Calculated properties

r²SCAN run on Co2Pt3Ni (space group P1, #1) finished: net magnetization = 0.96 μB per atom
PBEsol run on FeCo3Pd3(010) surface (space group Imm2, #44), t_film = 5.3 Å finished: net magnetization = 1.37 μB per atom
r²SCAN run on Co2In3 (space group P-3m1, #164) finished: net magnetization = 0.44 μB per atom
r²SCAN run on PtNi2, (010) film, about 11 Å thick finished: net magnetization = 0.71 μB per atom
HISS run on Fe2Pd5 (space group C2/c) finished: net magnetization = 1.14 μB per atom
PBEsol run on Cs2MnF2Cl4 (space group I4/mmm, #139) finished: net magnetization = 0.33 μB per atom
LDA run on Fe3As(10-10) surface (space group P63/mmc, #194), t_film = 4.3 Å finished: net magnetization = 1.59 μB per atom
LDA+SOC run on PdNi3(11-20) surface (space group R-3m, #166), t_film = 3.9 Å finished: net magnetization = 0.64 μB per atom
HSE06 run on Mn2ZnC(10-10) surface (space group P63/mmc, #194), t_film = 9.7 Å finished: net magnetization = 1.57 μB per atom
HSE12s run on Ti2V2C3 (space group C2/m), (001) surface, 14.8 Å film finished: net magnetization = 0.16 μB per atom
PBEsol run on Pt5In, (010) thin film, around 8 Å thick, {110} surface in the parent cubic setting, substitutional Rh on the outermost Pt sites (remark: doubtful) finished: net magnetization = 0.03 μB per atom
SOGGA run on FeCo4Sb4 (space group I4/m, #87) finished: net magnetization = 0.37 μB per atom
PBEsol run on TiCoAl2, (11-20) thin film, thickness t ≈ 8 Å (ordered-cell indices), Ge substitution at the outermost Al sites finished: net magnetization = 0.27 μB per atom
PBEsol run on CoRhF6(11-20) surface (space group R-3, #148), t_film = 12.4 Å finished: net magnetization = 0.50 μB per atom
r²SCAN+rVV10 run on Mn4Fe2Pd2CoNi3 (space group I4mm, #107) finished: net magnetization = 2.22 μB per atom
rVV10 run on UCu2As2 (space group P-3m1, #164) finished: net magnetization = 0.40 μB per atom
vdW-DF2 run on MnNi3(100) surface (space group I4/mmm, #139), t_film = 3.5 Å (remark: not the ground state) finished: net magnetization = 1.46 μB per atom
PBEsol run on VSiO3, (001) thin film, ~10 Å thick, indexed on the ordered crystal's axes (remark: not the ground state) finished: net magnetization = 0.50 μB per atom
r²SCAN+D3(BJ) run on VTe5 (space group Cmcm, #63), free-standing 2D crystal, layer count 1 finished: net magnetization = 0.16 μB per atom
BEEF-vdW run on FeCoPt2(100) surface (space group I4/mmm, #139), t_film = 3.8 Å finished: net magnetization = 1.50 μB per atom
DD-r²SCANH run on K2MnH6 (space group Fm-3m) finished: net magnetization = 0.33 μB per atom
HISS run on MnFe7(100) surface (space group I4/mmm, #139), t_film = 9.9 Å finished: net magnetization = 2.99 μB per atom
HSE06 run on CuTa2O6 (copper(II) tantalate) (space group Imm2, #44) finished: net magnetization = 0.11 μB per atom
LDA+U run on hexagonal uranium(V,VI) oxide finished: net magnetization = 0.18 μB per atom